DFT results

At the PBE+D3(BJ) level, LaYC2I2 (space group Cm) (+2.4% (001) biaxial strain) shows a longest La–neighbour distance in the first coordination sphere of 2.881 Å and an out-of-plane strain ε⊥ for the (001) orientation of -1.551 %.

At the r2SCAN level, LaAu (space group Cmcm) (-0.5% (001) biaxial strain) shows a longest La–neighbour distance in the first coordination sphere of 3.232 Å and an out-of-plane strain ε⊥ for the (001) orientation of 0.611 %.

According to PBE, orthorhombic La2Ti2O7 (space group Cmc21) (-1.5% (001) biaxial strain) has a longest La–neighbour distance in the first coordination sphere of 2.800 Å and an out-of-plane strain ε⊥ for the (001) orientation of 2.284 %.

According to PBE, orthorhombic LaScO3 (space group Pnma) (-1.2% biaxial strain in the (001) plane) has a longest La–neighbour distance in the first coordination sphere of 2.890 Å and an out-of-plane strain ε⊥ for the (001) orientation of 0.954 %.

At the PBEsol level, La2Ru6InSi3 (space group Pmm2) (-1.5% uniaxial strain along [001]) (remark: doubtful) shows a longest La–neighbour distance in the first coordination sphere of 3.742 Å.

According to PBE, NdLaCo10 (space group Pmmm) (-1.5% (100) biaxial strain) has a longest La–neighbour distance in the first coordination sphere of 3.194 Å and an out-of-plane strain ε⊥ for the (100) orientation of 1.497 %.

At the PBEsol level, LaBrCl2 (space group Pm) (-1.5% [100] uniaxial strain) shows a longest La–neighbour distance in the first coordination sphere of 3.098 Å and an average transverse strain of 0.393 %.

According to LDA, La2S3 (space group Pnma) (+1.5% biaxial strain in the (001) plane) has a longest La–neighbour distance in the first coordination sphere of 3.132 Å and an out-of-plane strain ε⊥ for the (001) orientation of -1.268 %.